Computed values

Compound & Case & Method & Remark & Activation barrier from reactants adsorbed at infinite separation [eV] \\
\hline
surface reaction Ir(CH$_2$CHCHCH$_2$)* + O* = Ir* + CH$_2$CHCH(CH$_2$)O* on the (111) facet of Ir & - & r2SCAN+rVV10//rev-vdW-DF2 & the same calculation in rev-vdW-DF2 missed its lab check; the saddle is only one stage's, and another may be higher; a much lower path may exist; DFT didn't follow the whole path & 2.13 \\
elementary step *N(CH$_3$)$_2$ + *CH$_3$OH → *HN(CH$_3$)$_2$ + *CH$_3$O on the Mo(321) surface & - & rev-vdW-DF2 & this method missed its lab check & 0.52 \\
Ru(C$_2$H$_5$)Cl(CO)$_3$* + H* → RuCl(CO)$_3$* + C$_2$H$_6$* on Ru(0001) & - & optB88-vdW//rev-vdW-DF2 & the same calculation in rev-vdW-DF2 missed its lab check; a ligand is bound by another atom than usual & 1.16 \\
reaction Rh(C2H4)2(acac)* + O* → Rh(CH3C(O)CHC(CH2)O)(C2H4)2* + OH* on Rh(211) & acac: acetylacetonate & rev-vdW-DF2 & this method missed its lab check & 0.90 \\
elementary step cyclo[CCHCH$_2$CHCHCHCHCH]* + O* -> cyclo[CCCH$_2$CHCHCHCHCH]* + OH* on the Cu(111) surface & - & RPBE//rev-vdW-DF2 & - & 0.75 \\
W(OH)Cl$_4$* + H* → WCl$_4$* + H$_2$O* on W(110) & - & optB88-vdW//rev-vdW-DF2 & the same calculation in rev-vdW-DF2 missed its lab check; only an estimate, as no saddle converged & 1.49 \\
CH$_2$CC* + O* → CHCC* + OH* on Ni(111) & - & RPBE//rev-vdW-DF2 & - & 1.40 \\